Simulation summary

- Ru-for-Nb substitution in amorphous NbN, mean over sites: r2SCAN meta-GGA (remark: not checked against measurements; a learned potential made the glass; the electronic state varies in some hops; sites were chosen for an easy hop of the host's atom) hopping barrier to a neighbouring vacant Nb site 1.24 eV, activation energy offset from niobium self-diffusion by vacancy hopping (migration energy difference minus vacancy binding energy) -0.04 eV
- Mo-for-Nb substitution in amorphous NbN, mean over sites: PBEsol on r2SCAN geometries (remark: not checked against measurements; a learned potential made the glass; the electronic state varies in some hops; sites were chosen for an easy hop of the host's atom) hopping barrier to a neighbouring vacant Nb site 1.49 eV, activation energy offset from niobium self-diffusion by vacancy hopping (migration energy difference minus vacancy binding energy) 0.08 eV